First-principles data

When KLiThBr6 in No. 163 is calculated with r2SCAN+rVV10, the 3p-projected electron count per K site in the occupied bands is 6.0, the occupied K 3p band center relative to the valence band maximum is -11.45 eV, the 6d-projected electron count per Th site in the occupied bands is 2.1, the 5f-projected electron count per Th site in the occupied bands is 0.6, the occupied Th 5f band center relative to the valence band maximum is -0.57 eV and the 4p-projected electron count per Br site in the occupied bands is 5.5.

When Rb2KTaSe4 in No. 121 is calculated with r2SCAN + spin-orbit coupling, the r²SCAN bandgap including SOC is 2.30 eV.

We ran DFT-r2SCAN on NiAgIn4 in No. 123 and found that its Bader volume averaged over Ni sites is 16.4 Å3, its Bader volume averaged over Ag sites is 22.6 Å3 and its Bader volume averaged over In sites is 22.7 Å3.

We ran DFT-r2SCAN on Y2ZnAs in No. 38 and found that its density of electronic states at εF is 0.46 per eV per atom.

When Ba2SrAg2 in No. 127 is calculated with DFT-r2SCAN, the unscreened Drude plasma energy is 2.23 eV, the lowest plasmon excitation energy is 4.55 eV, the above-plasmon transparency window width is 0.00 eV, the −ε′/ε″ (633 nm) is 0.93, the percentage of solar radiation absorbed by an opaque slab is 39 % and the luminous transmittance T_lum for a 10 nm thin film is 51 %.

When CuAs2O6 in C2/c is calculated with DFT-r2SCAN, the conduction-band effective mass at 10° from the a axis is 3.0 m₀, the electron effective mass along b is 3.8 m₀ and the electron effective mass at 10° from the normal to the ab plane is 17 m₀.

We ran DFT-r2SCAN on LaPrO2Te in No. 107 and found that its minimum La–O interatomic distance is 2.37 angstrom, its minimum Pr–O interatomic distance is 2.38 angstrom and its minimum Pr–Te interatomic distance is 3.55 angstrom.

We ran r2SCAN+U on Na2Ni(SeO4)2·2H2O in No. 2 and found that its hole mass along an axis tilted 6° from [1−10] is 5.0 m₀, its hole mass along an axis tilted 10° from [110] is 10 m₀ and its mh at 2° to the (001) plane normal is 20 m₀.

We ran r2SCAN+rVV10 shifted to the HSE06 gap on SbPO2Cl6 in P21/c and found that its long-wavelength refractive index is 1.75, its high-frequency dielectric constant is 3.05, its index of refraction at 589 nm is 1.78, its Δn (long-wavelength limit) is 0.067, its birefringence at 589 nm is 0.075 and its Abbe coefficient is 29.

We ran DFT-r2SCAN on La2MnRhSi4 in Amm2 and found that its principal component of the electric field gradient at the manganese site is -1.27 ×10²¹ V/m², its electric field gradient asymmetry η at the manganese nucleus is 0.19, its absolute value of the nuclear quadrupole coupling constant of manganese is 10.1 MHz, its highest Mn NQR frequency is 3.01 MHz, its principal component of the electric field gradient at the rhodium site is 1.44 ×10²¹ V/m² and its electric field gradient asymmetry η at the rhodium nucleus is 0.49.

We ran DFT-r2SCAN on ScCuAg in No. 129 and found that its Bader volume averaged over Sc sites is 11.0 Å3, its Bader volume averaged over Cu sites is 17.9 Å3 and its Bader volume averaged over Ag sites is 21.3 Å3.

When BaCuAgAs2 in No. 119 is calculated with DFT-r2SCAN, the wavelength of the dip in reflectivity is 410 nm and the reflectance at the dip is 32 %.

We ran DFT-r2SCAN on Ba4CaAl5Sn in No. 187 and found that its real part of the dielectric function at 633 nm is 1.0 and its ε2 at 633 nm is 21.

We ran DFT-HSE06 on Ruddlesden-Popper Ba2SnO4 in I4/mmm and found that its theoretical min. direct gap is 4.72 eV, its theoretical band gap including spin-orbit coupling is 4.37 eV and its theoretical direct band gap with SOC is 4.69 eV.

We ran r2SCAN+U+rVV10 on FeTeCl7 in No. 1 and found that its stiffness matrix element C45 is 0.0 GPa, its stiffness matrix element C46 is -0.1 GPa and its stiffness matrix element C56 is -0.1 GPa.

When Ba4Y2Cu5O14 in No. 8 is calculated with DFT-HSE06, the largest sphere-integrated Cu moment magnitude is 0.61 Bohr magnetons.

When Rb2Li2SiO4 in No. 2 is calculated with r2SCAN + spin-orbit coupling, the valence-band spin splitting is 0.00 meV, the valence-band spin-splitting coefficient α is 0.00 eV Å, the spin-orbit-induced spin splitting in the conduction band is 0.00 meV and the spin-splitting coefficient αCB is 0.00 eV Å.

We ran r2SCAN+U on CaMn4O8 in No. 2 and found that its magnetization M is 0.00 μ_B/atom.

When Fe3Al in No. 223 is calculated with DFT-r2SCAN, the real part of the dielectric function at 633 nm is -6.9 and the ε2 at 633 nm is 21.

When MnAu4Al in No. 12 is calculated with r2SCAN + spin-orbit coupling, the magnetocrystalline anisotropy constant is 0.44 MJ/m³ and the anisotropy energy E_ani is 0.27 meV per magnetic atom.

We ran DFT-r2SCAN on CmFe2AsN in Cmcm and found that its principal component of the electric field gradient at the nitrogen site is 0.75 ×10²¹ V/m², its electric field gradient asymmetry η at the nitrogen nucleus is 0.15, its absolute value of the nuclear quadrupole coupling constant of nitrogen is 0.372 MHz and its highest N NQR frequency is 0.293 MHz.

When CaPtGa4 in No. 63 is calculated with DFT-r2SCAN, the interband contribution to ε2 at 3 eV is 13 and the interband contribution to ε2 at 5 eV is 6.3.

When Rh2MnAl in P4/mmm is calculated with DFT-r2SCAN, the interband contribution to ε2 at 3 eV is 14 and the interband contribution to ε2 at 5 eV is 8.2.

When Sr2BiZnO5 in No. 36 is calculated with DFT-r2SCAN, the E_f is -2.07 eV atom⁻¹.